We ran LAK on Cs2CaI3Cl (Immm) (remark: doubtful: it includes the strain energy of another functional's geometry) and found that its energy of mixing from Cs2CaI4 and Cs2CaCl4 in the I4/mmm structure is -22.29 meV/atom.
We ran optB88-vdW on Cs2CaI2Cl2 (I4/mmm) (remark: doubtful: it includes the strain energy of another functional's geometry) and found that its energy of mixing from Cs2CaI4 and Cs2CaCl4 in the I4/mmm structure is 88.63 meV/atom.